Simulation summary

formula & symmetry & method & remark & result \\
\hline
MgO2 & Pa-3 & r2SCAN & The zero-point shift is larger than 1.5 eV, far beyond any that we have tested, so it's doubtful & fixed-lattice dE_VBM/dT at 300 K 0.37 meV/K; shift of the valence band top due to zero-point vibrations in a fixed cell 437 meV; valence band edge shift at 300 K (fixed lattice) 483 meV \\
LaYV2O8 & I-4m2 & r2SCAN & - & fixed-lattice dE_VBM/dT at 300 K 0.39 meV/K; shift of the valence band top due to zero-point vibrations in a fixed cell 248 meV; valence band edge shift at 300 K (fixed lattice) 316 meV \\
In3AlO6 & R-3 & r2SCAN & - & temperature derivative of the conduction band minimum energy at 300 K without thermal expansion -0.19 meV/K; zero-point renormalization of the conduction band minimum at fixed lattice parameters -117 meV; CBM renormalization at 300 K without thermal expansion -145 meV \\
gamma-MnP₄ & - & r2SCAN & - & fixed-lattice dE_VBM/dT at 300 K 0.04 meV/K; shift of the valence band top due to zero-point vibrations in a fixed cell 20 meV; valence band edge shift at 300 K (fixed lattice) 26 meV \\
monoclinic InSe & C2/m & r2SCAN & - & temperature derivative of the conduction band minimum energy at 300 K without thermal expansion -0.37 meV/K; zero-point renormalization of the conduction band minimum at fixed lattice parameters -36 meV; CBM renormalization at 300 K without thermal expansion -126 meV \\
Mg3BN3 & P4/mmm & r2SCAN & By 300 K the gap moves by over half of itself, which is too much for a theory of second order & fixed-lattice dE_VBM/dT at 300 K 0.30 meV/K; shift of the valence band top due to zero-point vibrations in a fixed cell 215 meV; valence band edge shift at 300 K (fixed lattice) 261 meV \\
Mg₃MoO₆ & R3 & r2SCAN & - & temperature derivative of the conduction band minimum energy at 300 K without thermal expansion -0.30 meV/K; zero-point renormalization of the conduction band minimum at fixed lattice parameters -337 meV; CBM renormalization at 300 K without thermal expansion -374 meV \\
NbO(PO4) & P4/n & r2SCAN & - & fixed-lattice dE_VBM/dT at 300 K 0.41 meV/K; shift of the valence band top due to zero-point vibrations in a fixed cell 316 meV; valence band edge shift at 300 K (fixed lattice) 385 meV \\
HgZnSe₂ & Pmn2₁ & r2SCAN & - & temperature derivative of the conduction band minimum energy at 300 K without thermal expansion 0.22 meV/K; zero-point renormalization of the conduction band minimum at fixed lattice parameters -8 meV; CBM renormalization at 300 K without thermal expansion 57 meV \\
CuPt-ordered GaAlAs₂ & - & r2SCAN & - & temperature derivative of the conduction band minimum energy at 300 K without thermal expansion -0.14 meV/K; zero-point renormalization of the conduction band minimum at fixed lattice parameters -19 meV; CBM renormalization at 300 K without thermal expansion -51 meV \\
InGa₇As₈ & F4̄3m & r2SCAN & - & temperature derivative of the conduction band minimum energy at 300 K without thermal expansion -0.08 meV/K; zero-point renormalization of the conduction band minimum at fixed lattice parameters -11 meV; CBM renormalization at 300 K without thermal expansion -29 meV \\
beta-TaON & P21/c & r2SCAN & - & fixed-lattice dE_VBM/dT at 300 K 0.20 meV/K; shift of the valence band top due to zero-point vibrations in a fixed cell 149 meV; valence band edge shift at 300 K (fixed lattice) 180 meV \\
Cd₄Te₃Se & Pmm2 & r2SCAN & - & temperature derivative of the conduction band minimum energy at 300 K without thermal expansion -0.13 meV/K; zero-point renormalization of the conduction band minimum at fixed lattice parameters -14 meV; CBM renormalization at 300 K without thermal expansion -48 meV \\
Li₂HfF₆ & P3̄1m & r2SCAN & - & fixed-lattice dE_VBM/dT at 300 K 1.30 meV/K; shift of the valence band top due to zero-point vibrations in a fixed cell 688 meV; valence band edge shift at 300 K (fixed lattice) 895 meV \\
Cu₂CdGeSe₃S & Cm & r2SCAN & - & fixed-lattice dE_VBM/dT at 300 K -0.04 meV/K; shift of the valence band top due to zero-point vibrations in a fixed cell 8 meV; valence band edge shift at 300 K (fixed lattice) -7 meV \\
In3AlP4 & P-43m & r2SCAN & - & temperature derivative of the conduction band minimum energy at 300 K without thermal expansion -0.18 meV/K; zero-point renormalization of the conduction band minimum at fixed lattice parameters -29 meV; CBM renormalization at 300 K without thermal expansion -68 meV \\
MgZn₇Se₈ & F4̄3m & r2SCAN & - & temperature derivative of the conduction band minimum energy at 300 K without thermal expansion -0.16 meV/K; zero-point renormalization of the conduction band minimum at fixed lattice parameters -29 meV; CBM renormalization at 300 K without thermal expansion -66 meV \\
Ga₃AlP₄ & P4̄3m & r2SCAN & - & fixed-lattice dE_VBM/dT at 300 K 0.15 meV/K; shift of the valence band top due to zero-point vibrations in a fixed cell 37 meV; valence band edge shift at 300 K (fixed lattice) 64 meV \\
chalcopyrite BeSnP₂ & - & r2SCAN & - & fixed-lattice dE_VBM/dT at 300 K 0.11 meV/K; shift of the valence band top due to zero-point vibrations in a fixed cell 34 meV; valence band edge shift at 300 K (fixed lattice) 54 meV \\
BaSrTi₂O₆ & I4mm & r2SCAN & - & temperature derivative of the conduction band minimum energy at 300 K without thermal expansion 0.35 meV/K; zero-point renormalization of the conduction band minimum at fixed lattice parameters -125 meV; CBM renormalization at 300 K without thermal expansion -34 meV \\
AgAuP₃ & C2/m & r2SCAN & By 300 K the gap moves by over half of itself, which is too much for a theory of second order & temperature derivative of the conduction band minimum energy at 300 K without thermal expansion 0.05 meV/K; zero-point renormalization of the conduction band minimum at fixed lattice parameters -13 meV; CBM renormalization at 300 K without thermal expansion 5 meV \\
wurtzite GaP & - & r2SCAN & - & fixed-lattice dE_VBM/dT at 300 K 0.12 meV/K; shift of the valence band top due to zero-point vibrations in a fixed cell 26 meV; valence band edge shift at 300 K (fixed lattice) 50 meV \\
LN-type ZnSnO₃ & - & r2SCAN & - & fixed-lattice dE_VBM/dT at 300 K 0.43 meV/K; shift of the valence band top due to zero-point vibrations in a fixed cell 266 meV; valence band edge shift at 300 K (fixed lattice) 338 meV \\
GeS₂ & I4̄2d & r2SCAN & - & fixed-lattice dE_VBM/dT at 300 K 0.34 meV/K; shift of the valence band top due to zero-point vibrations in a fixed cell 73 meV; valence band edge shift at 300 K (fixed lattice) 142 meV \\